{"formula": "trigonal Cd5 Hg1 S6", "sg": "P3m1, trigonal", "xc": "DFT (PBEsol)", "E_form [eV/atom]": -0.57}